Simulation summary

Ni<sub>2</sub>Si in Pnma, no. 62, dilute limit of Ru doping by r²SCAN (remark: it replaces Ni) -> heat of solution at saturation 0.11 eV, change of volume 4.1 Å³ per solute atom